Computed values

HfN in Fm-3m, C trapped at a vacancy of N, C next to 6 Hf
functional: r2SCAN meta-GGA
remark: not checked against measurements
binding energy of interstitial carbon to the vacancy excluding ZPE (positive for attraction): 6.27 eV
interstitial C–vacancy binding energy including zero-point energy (positive = attractive): 6.27 eV